When Ga5Al3Sb4As4 [Amm2] is calculated with PBEsol, the highest Γ-point phonon frequency of the simulation cell is 341.1 cm-1 and the formation energy referenced to the Amm2 phases of Ga5Al3Sb8 and Ga5Al3As8 is 31.93 meV atom⁻¹.

We ran MACE-MPA-0+D3(BJ) (machine-learned potential) on MgHgZn3S3Te2 [Cm] and found that its lowest zone-center optical phonon frequency (negative if imaginary) is 31.05 cm-1.

We ran LDA on Na2LaBiTeS3 [Pm] (+1% uniaxial strain along [001]) and found that its strain energy is 0.506 meV atom⁻¹ and its applied uniaxial stress (σ > 0 for tension) is 0.561 GPa.

When Ba2MgH6 [P-3m1] is calculated with PBEsol, the V/N is 13.5 A^3/atom.